Computed values

| Compound | System | Functional | Remark | ¹¹⁵In quadrupolar coupling constant C_Q [MHz] |
|---|---|---|---|---|
| amorphous InGaZnO4 (a-InGaZnO4) | In atom (bonded to 5 O; to 6 O without the defect; 2.36 Å from the defect) at an O vacancy holding two H (charge +2; as one H on metal and a hydroxyl; the missing O was bonded to 3 In and 1 Ga; nearest metals In at 2.1 Å, In at 2.2 Å, Ga at 2.3 Å, In at 2.4 Å and Ga at 3.4 Å) | HSE06 on r²SCAN geometries | such values missed their lab check, which had only other elements; a learned potential made the glass | -124 |